Li4ScIn3Te8 (C2/m) / PET-OMAD-S (machine-learned potential) / ΔH_f -0.67 eV atom⁻¹
scandium digermanide(001) (Cmcm), 9.4 Å thick film / r²SCAN+SOC / electron work function 4.12 eV
Ca2AgGaSe4 (I-42m) / PBEsol / highest Γ-point phonon frequency of the simulation cell 227.8 1/cm
HgZn5Te6 (P-4m2), neutral point defect V_Zn (site 2 of 3), 24-site supercell / r²SCAN+D3(BJ)-ATM (remark: doubtful: the moment doesn't fit the electron count, so bands are partly filled on this k-mesh) / total spin magnetic moment of the cell 0.719 μ_B / largest on-site spin moment 0.135 μ_B
MgYGe (I4/mmm) / PBEsol / mean density of states in a window of roughly ±0.4 eV centred on E_F 0.357 states/eV per atom
Mo3S3Se2Te (P1), neutral point defect O_i, 36-site supercell / SCAN+rVV10 / calculated widest gap in the density of states around E_F 0.957 eV / calculated HOMO-LUMO gap 0.957 eV
LiAgF2 (P4/mmm) / PET-MAD-S 1.6 (machine-learned potential) / energy of mixing ΔE_mix (reference states: LiF and AgF, both in space group Fm-3m) 218.7 meV atom⁻¹
Sr2TiTaO6 (Fm-3m) / optB86b-vdW / mean density of states in a window of roughly ±0.4 eV centred on E_F 0.207 states/eV per atom
Mg14ZrNi (P-6m2) / HSE06 / mean density of states in a window of roughly ±0.4 eV centred on E_F 0.363 states/eV per atom
Ga7P2Sb5 (Cm), point defect Sn_Ga (site 1 of 7), 1-in-21 replacement / r2SCAN / cell parameter a 7.349 angstrom / b 4.230 angstrom / cell parameter along the c axis 24.24 angstrom / mean distance between the dopant and its 4 nearest neighbours 2.714 angstrom / relative change in volume per atom 1.698 %
ScCuSnSe2Te (Cmcm), point defect Ga_Sn, 1-in-6 replacement / r2SCAN / energy of substitution 0.06 eV
Ni8Ge3Si (Imm2) / optB86b-vdW / mean density of states in a window of roughly ±0.4 eV centred on E_F 0.549 states/eV per atom
Sc2Ti2Ge2N (I4/mmm) / PBEsol (remark: without LO-TO splitting) / top zone-centre optical mode 692 1/cm
Nb2RhCo2 (P4/mbm), point defect Ni_Rh, 1-in-6 replacement / r2SCAN / energy of substitution 0.83 eV
Rb2AgVSe4(100) (Fddd), 4.4 Å thick film / r2SCAN / largest on-site spin moment 2.426 μ_B
HfPtNiZn (I-4m2), neutral point defect Hf_Pt, 32-site supercell / rVV10 / mean density of states in a window of roughly ±0.4 eV centred on E_F 0.554 states/eV per atom
Zr2PdSb3 (P-4m2), neutral point defect V_Sb (5-fold site), 24 atoms per supercell, pure elements as reference / PBEsol / formation enthalpy 2.77 eV
Ba3HfZr2P6 (C2/m) / TPSS (remark: doubtful: it includes the strain energy of another functional's geometry) / energy of mixing ΔE_mix (reference states: BaZrP2 and BaHfP2, both in space group R-3m) 0.302 meV atom⁻¹
gallium monosulfide (Cm) / HSE06+D3(BJ) / shear modulus (VRH average) 26.41 GPa / VRH-averaged elastic modulus E 65.31 GPa / ν (Hill average) 0.237
Ni2CuAl (I4/mmm) / HSE06 / mean density of states in a window of roughly ±0.2 eV centred on E_F 0.215 states/eV per atom / mean magnitude of the group velocity on the Fermi surface 10.10 10⁵ m/s
Ta9Nb2(110) (C2/m), 8.9 Å thick film / r2SCAN / surface energy per unit area 2.72 J/m2
CdSn2I6 (C2/m), isolated sheet, 2-layer / HSE06+D3 / cleavage energy 0.12 J/m2
NaAg2TlSe2 (P-3m1), point defect As_Se, 1-in-18 replacement / HSE06 (remark: doubtful: it includes the strain energy of another functional's geometry) / energy of substitution 1.84 eV
HfZr3Sb2As2 (P3m1), neutral point defect Hf_Sb (next to 3 Hf and 3 Zr), 32 atoms per supercell, pure elements as reference / PBEsol / formation enthalpy 4.68 eV